Q: What does r2SCAN give for Pd5TlP (space group #123)?
A: The bulk modulus is 161 GPa.